First-principles data

wurtzite CdSe [P6_3mc, hexagonal], Mo at the Cd position; r2SCAN+rVV10; Bader charge on Mo for defect charge state q = +2: 1.31 e; Bader charge on Mo for defect charge state q = +1: 1.20 e; Bader charge on Mo for defect charge state q = 0: 1.01 e
rhombohedral TiZrPb2O6 [R3m, rhombohedral], Mo at the Pb position, lattice site of multiplicity 3 and Wyckoff letter a, bonded to 9 O, bond lengths averaging 2.77 Å; DFT (r2SCAN); Bader charge on Mo for defect charge state q = -3: 0.71 e; Bader charge on Mo for defect charge state q = -4: 0.58 e
an adatom of Mo on free-standing monolayer phosphorene; hybrid DFT (HSE06) (remark: the same atoms are lower as another defect; such sites, shapes and spins missed their lab check); Bader charge of the Mo atom in charge state 0: 0.84 e; net magnetic moment from spin at q = -1: 1 Bohr magnetons; distance from Mo to the nearest P atom, charge state q = -1: 2.21 Å; Bader charge of the Mo atom in charge state -1: 0.73 e
YAG (Y3Al5O12) [Ia-3d], interstitial Mo; DFT (r2SCAN); Bader charge on Mo for defect charge state q = 0: 0.99 e
CuAu-I Ga0.5Al0.5As, Mo at the Al position, chemically ordered alloy; DFT (r2SCAN); Bader charge on Mo for defect charge state q = +1: 0.95 e; Bader charge on Mo for defect charge state q = -1: 0.70 e
cubic ordered InAs0.25P0.75 [P-43m, cubic], interstitial Mo atom, chemically ordered alloy; r2SCAN+rVV10; Bader charge on Mo for defect charge state q = +4: 0.93 e; Bader charge on Mo for defect charge state q = +3: 0.99 e; Bader charge on Mo for defect charge state q = +2: 0.77 e; Bader charge on Mo for defect charge state q = +1: 0.57 e; Bader charge on Mo for defect charge state q = 0: 0.47 e
Al7BN8 [Cm], Mo on Al's site, an ordered alloy, on the 4b site with 4 N neighbours at a mean 1.90 Å; DFT (r2SCAN) (remark: this charge state isn't settled); Bader charge on Mo for defect charge state q = 0: 1.45 e; Bader charge on Mo for defect charge state q = -1: 1.05 e
B-Ta2O5, Mo at the Ta position; DFT (r2SCAN); Bader charge on Mo for defect charge state q = +1: 2.90 e; Bader charge on Mo for defect charge state q = 0: 2.66 e; Bader charge on Mo for defect charge state q = -1: 2.41 e; Bader charge on Mo for defect charge state q = -2: 2.13 e; Bader charge on Mo for defect charge state q = -3: 2.01 e
ceria (CeO2) [Fm-3m], Mo on Ce's site; DFT (r2SCAN) (remark: this charge state isn't settled); Bader charge on Mo for defect charge state q = +3: 2.83 e
orthorhombic Ta3N5, interstitial Mo atom; DFT (r2SCAN); Bader charge on Mo for defect charge state q = +6: 2.29 e; Bader charge on Mo for defect charge state q = +5: 2.08 e; Bader charge on Mo for defect charge state q = +4: 1.91 e; Bader charge on Mo for defect charge state q = +2: 1.48 e; Bader charge on Mo for defect charge state q = 0: 1.13 e
zinc-blende AlP [F-43m, cubic], Mo at the Al position; DFT (r2SCAN); Bader charge on Mo for defect charge state q = +1: 1.09 e
zinc-blende BP [F-43m, cubic], interstitial Mo atom; DFT (r2SCAN); Bader charge on Mo for defect charge state q = +2: 0.77 e; Bader charge on Mo for defect charge state q = +1: 0.69 e; Bader charge on Mo for defect charge state q = 0: 0.62 e
alpha-quartz GeO2 [P3_121, trigonal], interstitial Mo atom; DFT (r2SCAN); Bader charge on Mo for defect charge state q = 0: 1.71 e; Bader charge on Mo for defect charge state q = -1: 1.57 e; Bader charge on Mo for defect charge state q = -2: 1.47 e
anatase TiO2 [I41/amd], interstitial Mo; DFT (r2SCAN) (remark: this charge state isn't settled); Bader charge on Mo for defect charge state q = +4: 2.25 e; Bader charge on Mo for defect charge state q = +2: 1.79 e
wurtzite ZnO, Mo at the Zn position; DFT (r2SCAN); Bader charge on Mo for defect charge state q = +4: 2.73 e; Bader charge on Mo for defect charge state q = +3: 2.51 e; Bader charge on Mo for defect charge state q = +2: 2.15 e
hafnon (HfSiO4), Mo at the Si position; DFT (r2SCAN); Bader charge on Mo for defect charge state q = +2: 2.77 e; Bader charge on Mo for defect charge state q = +1: 2.47 e; Bader charge on Mo for defect charge state q = 0: 2.18 e; Bader charge on Mo for defect charge state q = -1: 1.82 e; Bader charge on Mo for defect charge state q = -3: 1.35 e; Bader charge on Mo for defect charge state q = -4: 1.14 e
cubic Y2O3 [Ia-3], interstitial Mo; DFT (r2SCAN); Bader charge on Mo for defect charge state q = +6: 2.76 e; Bader charge on Mo for defect charge state q = +5: 2.46 e; Bader charge on Mo for defect charge state q = +4: 2.12 e; Bader charge on Mo for defect charge state q = +3: 1.72 e; Bader charge on Mo for defect charge state q = +2: 1.31 e; Bader charge on Mo for defect charge state q = +1: 0.91 e
zinc-blende CdS [F-43m, cubic], interstitial Mo atom; DFT (r2SCAN); Bader charge on Mo for defect charge state q = +4: 1.42 e; Bader charge on Mo for defect charge state q = +3: 1.37 e; Bader charge on Mo for defect charge state q = +2: 1.10 e; Bader charge on Mo for defect charge state q = +1: 0.73 e
wurtzite AlN [P63mc], interstitial Mo; DFT (r2SCAN) (remark: the guest may have taken a host atom's site); Bader charge on Mo for defect charge state q = +5: 2.07 e; Bader charge on Mo for defect charge state q = +4: 1.75 e
1T-HfS2 [P-3m1], interstitial Mo; r2SCAN+rVV10 (remark: this charge state isn't settled); Bader charge on Mo for defect charge state q = +3: 1.47 e; Bader charge on Mo for defect charge state q = +2: 1.26 e; Bader charge on Mo for defect charge state q = 0: 0.96 e
polar orthorhombic HfO2 [Pca2_1, orthorhombic], interstitial Mo atom; DFT (r2SCAN); Bader charge on Mo for defect charge state q = 0: 0.81 e
Mo adatom defect on a suspended 1T-PtS2 monolayer; hybrid DFT (HSE06) (remark: the same atoms are lower as another defect; such sites, shapes and spins missed their lab check); Bader charge of the Mo atom in charge state +1: 0.91 e; net magnetic moment from spin at q = 0: 2 Bohr magnetons; distance from Mo to the nearest S atom, charge state q = 0: 2.16 Å; Bader charge of the Mo atom in charge state 0: 1.26 e; distance from Mo to the nearest S atom, charge state q = -1: 2.17 Å; Bader charge of the Mo atom in charge state -1: 1.27 e
4H-SiC [P6_3mc, hexagonal], interstitial Mo atom; DFT (r2SCAN) (remark: this charge state isn't settled); Bader charge on Mo for defect charge state q = +3: 0.77 e; Bader charge on Mo for defect charge state q = +2: 0.35 e
Ge-I, substitutional Mo; DFT (r2SCAN) (remark: this charge state isn't settled); Bader charge on Mo for defect charge state q = -1: 0.45 e
Mo(110) + adatom, added Mo atom (originally bonded to 4 Mo) carrying 1 CO, 1.75 nm² slab cell; r2SCAN+rVV10; QTAIM charge of the Mo atom: 0.36 e; Q_Bader(ligands, total): -1.12 e; displacement of the Mo atom away from the surface: 0.04 Å; shortest Mo–surface bond length: 2.40 Å; Nb(Mo–surface), remaining: 4
B-Nb2O5 [C2/c], Mo on Nb's site; DFT (r2SCAN); Bader charge on Mo for defect charge state q = +1: 2.89 e; Bader charge on Mo for defect charge state q = 0: 2.68 e; Bader charge on Mo for defect charge state q = -1: 2.50 e; Bader charge on Mo for defect charge state q = -2: 2.25 e
monoclinic ordered Sc0.125Al0.875N [Cm, monoclinic], Mo at the Sc position, chemically ordered alloy; DFT (r2SCAN) (remark: this charge state isn't settled); Bader charge on Mo for defect charge state q = 0: 1.47 e